DFT results

Within PBEsol, calcium orthovanadate (C2) is found to have a m_h* (harmonic average over directions) of 2.302 m₀.
Hf2Sn3S4Se6 (P3m1) (-1.5% biaxial strain in the (0001) plane) was studied in r²SCAN+D3(BJ), where its m_h* (harmonic average over directions) equals 0.284 m₀, its elastic strain energy equals 5.613 meV per atom and its average of the two in-plane principal stresses (tension taken as positive) equals -2.438 GPa.
CI3F3Sn (C2/m) was studied in rVV10 (remark: doubtful), where its m_h* (harmonic average over directions) equals 1.333 m₀.
Within MS2, a sheet of BiSbTe3 (+4% uniaxial strain along a shortest lattice vector) is found to have a m_h* (harmonic average over directions) of 0.377 m₀, an elastic strain energy of 8.335 meV per atom and a 2D uniaxial stress σ (positive in tension) of 2.060 N/m.